First-principles data

Formula  Space group  Case  measured  Functional  Result
hexagonal AgSr2LiSb2  P-6m2  -  -  r²SCAN  density ρ 5.193 g cm⁻³; mean nearest-neighbour (NN) spacing 3.009 angstrom; lattice parameter a 4.785 angstrom; c lattice constant 8.603 angstrom; mean distance between the antimony site and the 3 closest atoms 2.763 angstrom
hexagonal RhTiP  P-62m  -  -  r²SCAN  density ρ 7.324 g cm⁻³; mean nearest-neighbour (NN) spacing 2.429 angstrom; lattice parameter a 6.249 angstrom; c lattice constant 3.655 angstrom; mean distance between the titanium site and the 11 closest atoms 2.743 angstrom
Ta2Cu  Fmmm  -  -  r²SCAN  density ρ 14.77 g cm⁻³; mean nearest-neighbour (NN) spacing 2.693 angstrom; lattice parameter a 3.596 angstrom; lattice parameter b 4.225 angstrom; c lattice constant 12.60 angstrom; mean distance between the copper site and the 12 closest atoms 2.793 angstrom
orthorhombic MgHgCd2Se4  Pmm2  -  -  HSE06  density ρ 5.591 g cm⁻³; mean nearest-neighbour (NN) spacing 2.622 angstrom; lattice parameter a 4.325 angstrom; lattice parameter b 8.617 angstrom; c lattice constant 6.100 angstrom; mean distance between the selenium site and the 4 closest atoms 2.644 angstrom
rhombohedral Zn4BeSe5  R3m  -  -  r²SCAN  density ρ 5.105 g cm⁻³; mean nearest-neighbour (NN) spacing 2.384 angstrom; lattice parameter a 3.938 angstrom; c lattice constant 48.34 angstrom; mean distance between the selenium site and the 4 closest atoms 2.414 angstrom
orthorhombic TiSrO3  Imma  -  TiSrO3 (Pm-3m): density 5.13 g/cm³ (specific gravity)  r²SCAN  density ρ 5.113 g cm⁻³; mean nearest-neighbour (NN) spacing 2.093 angstrom; lattice parameter a 5.523 angstrom; lattice parameter b 7.805 angstrom; c lattice constant 5.530 angstrom; mean bond length at the Sr site for 5-fold coordination 2.688 angstrom
monoclinic MoMgS4  P2/c  -  -  r²SCAN  density ρ 3.368 g cm⁻³; mean nearest-neighbour (NN) spacing 2.319 angstrom; lattice parameter a 5.672 angstrom; lattice parameter b 7.225 angstrom; c lattice constant 5.980 angstrom; angle β between the conventional lattice vectors a and c 90.04 °
TeSe3O8  Pm  -  -  r2SCAN+D3(BJ)  density ρ 4.732 g cm⁻³; mean nearest-neighbour (NN) spacing 1.714 angstrom; lattice parameter a 4.510 angstrom; lattice parameter b 5.135 angstrom; c lattice constant 7.463 angstrom; angle β between the conventional lattice vectors a and c 90.55 °
tetragonal Sr4Rb3KAs4  I4mm  -  -  HSE06  density ρ 3.313 g cm⁻³; mean nearest-neighbour (NN) spacing 3.207 angstrom; lattice parameter a 7.718 angstrom; c lattice constant 15.91 angstrom; mean bond length at the As site for 5-fold coordination 3.174 angstrom
tetragonal GaCuAg4As  P4/mmm  -  -  r²SCAN  density ρ 8.694 g cm⁻³; mean nearest-neighbour (NN) spacing 2.711 angstrom; mean distance between the silver site and the 11 closest atoms 2.879 angstrom
tetragonal PtCaP  I41md  -  -  r²SCAN  density ρ 7.544 g cm⁻³; mean nearest-neighbour (NN) spacing 2.599 angstrom; lattice parameter a 4.066 angstrom; c lattice constant 14.17 angstrom; mean distance between the platinum site and the 3 closest atoms 2.355 angstrom
tetragonal Au2MgSe4  I41/a  -  -  r²SCAN  density ρ 7.793 g cm⁻³; mean nearest-neighbour (NN) spacing 2.520 angstrom; lattice parameter a 7.019 angstrom; c lattice constant 12.70 angstrom; mean distance between the selenium site and the 3 closest atoms 2.586 angstrom
rhombohedral AlLiS2  R-3m  -  -  HSE06  density ρ 2.588 g cm⁻³; mean nearest-neighbour (NN) spacing 2.462 angstrom; lattice parameter a 3.476 angstrom; c lattice constant 18.03 angstrom; mean distance between the aluminum site and the 6 closest atoms 2.414 angstrom
HgZn3TeSe3  Pm  -  -  HSE06  density ρ 6.080 g cm⁻³; mean nearest-neighbour (NN) spacing 2.521 angstrom; lattice parameter a 5.928 angstrom; lattice parameter b 4.187 angstrom; c lattice constant 8.376 angstrom; angle β between the conventional lattice vectors a and c 90.19 °
monoclinic BiSbTe2Br2  Pm  -  -  r2SCAN+D3(BJ)  density ρ 5.883 g cm⁻³; mean nearest-neighbour (NN) spacing 2.972 angstrom; mean bond length at the Sb site for 6-fold coordination 3.037 angstrom; mean bond length at the Bi site for 6-fold coordination 3.038 angstrom
Cs2K2Mg4Sb3As  I4mm  -  -  HSE06  density ρ 3.618 g cm⁻³; mean nearest-neighbour (NN) spacing 3.106 angstrom; lattice parameter a 6.805 angstrom; c lattice constant 17.48 angstrom; mean bond length at the Sb site for 4-fold coordination 2.920 angstrom; mean bond length at the As site for 4-fold coordination 2.757 angstrom
tetragonal K5PS  P4/mmm  -  -  HSE06  density ρ 1.886 g cm⁻³; mean nearest-neighbour (NN) spacing 3.283 angstrom; lattice parameter a 5.356 angstrom; c lattice constant 7.933 angstrom; average distance from the K site to its first coordination shell 3.563 angstrom
monoclinic Be2MgSe2S  Cc  -  -  r²SCAN  density ρ 3.402 g cm⁻³; mean nearest-neighbour (NN) spacing 2.207 angstrom; lattice parameter a 6.476 angstrom; lattice parameter b 11.36 angstrom; c lattice constant 6.496 angstrom; angle β between the conventional lattice vectors a and c 108.4 °
In2GaAlP4  P-4m2  -  -  r²SCAN  density ρ 4.084 g cm⁻³; mean nearest-neighbour (NN) spacing 2.424 angstrom; lattice parameter a 4.008 angstrom; c lattice constant 11.39 angstrom; mean distance between the phosphorus site and the 4 closest atoms 2.461 angstrom
rhombohedral ordered ZnS0.5Se0.5  R3m  -  -  r²SCAN  density ρ 4.757 g cm⁻³; mean nearest-neighbour (NN) spacing 2.361 angstrom; lattice parameter a 3.907 angstrom; c lattice constant 19.16 angstrom; minimum distance from Zn to any other atom 2.328 angstrom
cubic PdNa2H6  Fm-3m  under uniaxial strain of +3% in the [001] direction  -  r²SCAN  density ρ 2.697 g cm⁻³; mean nearest-neighbour (NN) spacing 1.833 angstrom; shortest H nearest-neighbour distance 1.623 angstrom; longest H bond length in the first coordination shell 1.624 angstrom; mean transverse strain ε_trans -0.670 %
trigonal RhNaTe2  P-3m1  -  -  r²SCAN  density ρ 6.299 g cm⁻³; mean nearest-neighbour (NN) spacing 2.822 angstrom; lattice parameter a 4.064 angstrom; c lattice constant 7.022 angstrom; mean distance between the sodium site and the 14 closest atoms 3.620 angstrom
Sr3Ca5Ru2N8  P1  -  -  r²SCAN  density ρ 4.428 g cm⁻³; mean nearest-neighbour (NN) spacing 2.159 angstrom; lattice parameter a 6.143 angstrom; lattice parameter b 6.158 angstrom; c lattice constant 8.772 angstrom; mean bond length at the Ca site for 4-fold coordination 2.479 angstrom
tetragonal GaHg2CuTe4  I-4  -  -  r²SCAN  density ρ 6.972 g cm⁻³; mean nearest-neighbour (NN) spacing 2.650 angstrom; lattice parameter a 6.326 angstrom; c lattice constant 12.44 angstrom; mean distance between the tellurium site and the 4 closest atoms 2.729 angstrom
YLuB2  P-1  -  -  r²SCAN  density ρ 6.758 g cm⁻³; mean nearest-neighbour (NN) spacing 2.141 angstrom; lattice parameter a 4.721 angstrom; lattice parameter b 4.727 angstrom; c lattice constant 6.554 angstrom; mean bond length at the Y site for 6-fold coordination 2.678 angstrom
orthorhombic ZnLi2Cl2Br2  Cmmm  -  -  r²SCAN  density ρ 3.508 g cm⁻³; mean nearest-neighbour (NN) spacing 2.562 angstrom; lattice parameter a 7.320 angstrom; lattice parameter b 10.91 angstrom; c lattice constant 3.673 angstrom; mean distance between the zinc site and the 6 closest atoms 2.563 angstrom
tetragonal GaZn2Nb  P4/mmm  -  -  r²SCAN  density ρ 8.136 g cm⁻³; mean nearest-neighbour (NN) spacing 2.739 angstrom; lattice parameter a 3.874 angstrom; c lattice constant 3.990 angstrom; mean distance between the gallium site and the 12 closest atoms 2.767 angstrom
tetragonal HgCu2Sr2O2Se2  I4/mmm  -  -  r²SCAN  density ρ 6.803 g cm⁻³; mean nearest-neighbour (NN) spacing 2.454 angstrom; lattice parameter a 4.330 angstrom; c lattice constant 18.04 angstrom; mean distance between the mercury site and the 4 closest atoms 2.165 angstrom
W7Ir  Pm-3  -  -  r²SCAN  density ρ 19.44 g cm⁻³; mean nearest-neighbour (NN) spacing 2.581 angstrom; lattice parameter a 5.018 angstrom; average distance from the W site to its first coordination shell 2.902 angstrom
trigonal SrGeSeO6  P312  -  -  r²SCAN  density ρ 4.913 g cm⁻³; mean nearest-neighbour (NN) spacing 1.895 angstrom; lattice parameter a 4.903 angstrom; c lattice constant 5.443 angstrom; mean distance between the selenium site and the 6 closest atoms 1.807 angstrom
hexagonal Ta2ZrC  P63/mmc  -  -  r²SCAN  density ρ 11.94 g cm⁻³; mean nearest-neighbour (NN) spacing 2.424 angstrom; lattice parameter a 3.116 angstrom; c lattice constant 15.38 angstrom; mean distance between the tantalum site and the 3 closest atoms 2.193 angstrom
trigonal ScLa3S6  P3m1  -  -  r²SCAN  density ρ 4.317 g cm⁻³; mean nearest-neighbour (NN) spacing 2.771 angstrom; lattice parameter a 4.545 angstrom; c lattice constant 14.06 angstrom; mean distance between the scandium site and the 4 closest atoms 2.620 angstrom